First-principles data

[r2SCAN] trigonal Mo2TiC3 in P-3m1: shear modulus G = 170 GPa, elastic modulus = 433 GPa
[HSE06] tetragonal GaCuSi2P4 in I-4: calculated smallest direct gap = 1.63 eV, calculated fundamental gap including spin–orbit effects = 1.63 eV, mass density = 3.52 g cm⁻³, ΔE vs. competing phases = -20 meV/atom
[r2SCAN] Ag2MgGeTe4 in Pmn21: B0 = 41 GPa
[r2SCAN] orthorhombic CrAlP2O2N4 in Pmc2_1: highest magnetic moment on any atom = 2.37 Bohr magnetons, magnetization = 0.00 T, energy gain of the FM state over the most stable alternative spin configuration = -118 meV per magnetic atom
[r2SCAN] trigonal TaKSb2O6(10-10) surface in P-3m1: surface energy σ = 0.22 J m⁻²
[r2SCAN] tetragonal CdCaF4 in I4_1/amd: V/N = 13.2 Å3/atom
[r2SCAN] BaAg2 in P6/mmm, (10-12) surface: surface energy σ = 0.63 J m⁻²
[r2SCAN] rhombohedral W3B5 in R32: shear modulus G = 240 GPa, elastic modulus = 584 GPa